Computed values

## triclinic Al2InGaSe2S2 in P1, triclinic
DFT-LDA results
remark: doubtful: it includes the strain energy of another functional's geometry
energy relative to the Cm ordering with 0% unlike pairs: -3.637 meV per atom